Computed values

Within r²SCAN+rVV10, CaTe2 in Pa-3, no. 205 is found to have a shear modulus μ of 12 GPa and a Young modulus of 33 GPa.
Within r2SCAN, Sr2IrO4 in P-62m, no. 189 is found to have a shear modulus μ of 58 GPa and a Young modulus of 153 GPa.